## MgZn2Si2GeP6 (Cm)
PBE+D3(BJ) results
remark: doubtful: it includes the strain energy of another functional's geometry
mixing enthalpy with respect to P31m Mg3Si2GeP6 and P31m Zn3Si2GeP6: 4.812 meV atom⁻¹